- SiGe4C (#156): DFT-LDA average volume per atom 17.9 Å³/atom
- In4NP2As (Cm): r2SCAN meta-GGA average volume per atom 23.5 Å³/atom